Simulation summary

Q: What does DFT-r2SCAN give for Er3Pd8Sb4 in Fm-3m?
A: The absorptive part of the interband relative permittivity at 3 eV is 11 and the absorptive part of the interband relative permittivity at 5 eV is 6.6.

Task: estimate the r2SCAN+rVV10 shifted to the HSE06 gap result for C10H13ClN4O5S2 in P-1.
Answer: long-wavelength refractive index 1.76, high-frequency dielectric constant 3.10, real refractive index (589 nm) 1.80, optical anisotropy Δn in the long-wavelength limit 0.303, birefringence Δn at 589 nm 0.356 and Abbe's number 23

Task: estimate the r2SCAN+rVV10 result for Hf2TiS6 in C2/m.
Answer: elastic modulus c46 22.6 GPa

Q: What does r2SCAN+rVV10 give for Th4Si2AsSe in I4/mmm?
A: The E_f is -1.26 eV per atom.

Q: What does r2SCAN+rVV10 give for Sr(NH3)2I2 in C2/m?
A: The mean Bader atomic volume of strontium is 19.9 Å^3, the mean Bader atomic volume of nitrogen is 20.4 Å^3, the mean Bader atomic volume of hydrogen is 4.5 Å^3 and the mean Bader atomic volume of iodine is 59.0 Å^3.

Task: estimate the r2SCAN+rVV10 result for C12H10N2 in Pc.
Answer: mean Bader charge on carbon atoms 0.16 e, mean Bader charge on hydrogen atoms 0.06 e and mean Bader charge on nitrogen atoms -1.29 e

Task: estimate the GW (G₀W₀@r2SCAN) result for ordered AgGaSe1.5S0.5 in C2.
Answer: Z(VBM) 0.76 and Z(CBM) 0.79

Task: estimate the DFT-r2SCAN result for Hf5RuRh4 in P4/mmm.
Answer: K0 194 GPa

Q: What does DFT-r2SCAN give for Na2CoH5 in P4/mmm?
A: The E_f is -0.23 eV per atom.

Task: estimate the r2SCAN+rVV10 shifted to the HSE06 gap result for Tl2HfO3 in P21/m.
Answer: long-wavelength refractive index 2.56, high-frequency dielectric constant 6.53, real refractive index (589 nm) 2.93, optical anisotropy Δn in the long-wavelength limit 0.443, birefringence Δn at 589 nm 0.917 and direct optical absorption onset E_onset at 1 μm⁻¹ 2.40 eV

Q: What does r2SCAN+rVV10 give for IrClF4 in P21?
A: The DOS effective mass md* of the conduction band is 11 mₑ, the conduction band effective density of states Nc at 300 K is 9.6e+20 per cm³, the spacing of the two lowest conduction bands in the spin channel of the CBM is 0.00 eV, the hole eff. mass is 2.5 mₑ, the hole DOS mass mdh is 3.8 mₑ and the effective density of states in the valence band at 300 K is 1.8e+20 per cm³.

Task: estimate the DFT-r2SCAN result for VCo4Ga5 in P4/mmm.
Answer: electronic density of states at the Fermi level N(EF) 0.24 per eV per atom